DFT results

- LiHfZrN3 (C2/m): r2SCAN formation energy referenced to the P-3m1 phases of LiHf2N3 and LiZr2N3 1.488 meV per atom
- Li2HfZr3N6 (Cm): r2SCAN formation energy referenced to the P-3m1 phases of LiHf2N3 and LiZr2N3 1.174 meV per atom